DFT results

| compound | space group | method | result |
|---|---|---|---|
| rhombohedral CaPt12B6 | R-3m | DFT-r2SCAN | V_zz at the Ca nucleus -0.95 ×10²¹ V/m²; calcium electric field gradient (EFG) asymmetry parameter 0.00; Ca quadrupolar coupling constant C_Q (absolute value) 0.937 MHz; highest Ca NQR frequency 0.201 MHz; V_zz at the B nucleus 1.77 ×10²¹ V/m²; boron electric field gradient (EFG) asymmetry parameter 0.01 |
| Cs3Tl3VBr8 | R-3m | r2SCAN+U+rVV10 | Néel temperature 0.97 K; mean-field estimate of the ordering temperature 1.3 K; Curie–Weiss temperature -1.3 K; total magnon bandwidth W_mag 0.23 meV |
| tetragonal Zr4AlSi | I422 | DFT-r2SCAN | average imaginary part of the interband relative permittivity (800–2500 nm) 34 |
| CaPt2Zn5 | Immm | DFT-r2SCAN | ρλ along the worst axis 12.4 ×10⁻¹⁶ Ω m² |